Computed values

With HSE, we obtain for the (110) surface plane of tetragonal TaWGe2Si2 (P4/mmm) (film thickness 11.6 Å) (remark: doubtful) a DOS within ~0.2 eV of E_F of 0.447 states/eV per atom.
With r²SCAN, we obtain for the (100) surface of CaMg2Cu4 (I4/mmm) (13.1 Å film) a DOS within ~0.2 eV of E_F of 0.409 states/eV per atom.
Calculations on the (11-20) surface plane of rhombohedral TaVMoC2 (R3m) (film thickness 6.0 Å) with N12 yield a DOS within ~0.2 eV of E_F of 0.762 states/eV per atom.
With r2SCAN+D3(BJ), we obtain for the (10-10) surface plane of hexagonal Hf3IrAl3Si2 (P-62m) (film thickness 17.0 Å) a DOS within ~0.2 eV of E_F of 0.516 states/eV per atom.
With DFT-LDA, we obtain for the (110) surface plane of tetragonal MgTaIr2 (P4/mmm) (film thickness 4.2 Å) a DOS within ~0.2 eV of E_F of 0.657 states/eV per atom.
With r²SCAN, we obtain for the (10-10) surface plane of hexagonal MoNi2 (P6/mmm) (film thickness 10.5 Å) a DOS within ~0.2 eV of E_F of 1.052 states/eV per atom.
Calculations on the (10-10) surface of Mg6ZnIn2 (P-62m) (21.0 Å film) with GGA-PBEsol (remark: doubtful) yield a DOS within ~0.2 eV of E_F of 0.415 states/eV per atom.
With GGA-PBEsol, we obtain for the (110) surface plane of tetragonal AuAg8 (I4/mmm) (film thickness 12.2 Å) a DOS within ~0.2 eV of E_F of 0.309 states/eV per atom.
Calculations on the (110) surface plane of tetragonal ZrPd2In (P4/mmm) (film thickness 9.6 Å) with HSE yield a DOS within ~0.2 eV of E_F of 0.443 states/eV per atom.
With DFT-LDA, we obtain for the (110) surface plane of tetragonal MgPt4Pd4 (I4/mmm) (film thickness 11.8 Å) a DOS within ~0.2 eV of E_F of 1.397 states/eV per atom.
With vdW-DF, we obtain for the (10-10) surface plane of rhombohedral Sc2Rh4ZnSn (R-3m) (film thickness 6.4 Å) a DOS within ~0.2 eV of E_F of 0.491 states/eV per atom.
Calculations on trigonal In2Al2N3P (P3m1) with r²SCAN yield a DOS within ~0.2 eV of E_F of 0.135 states/eV per atom.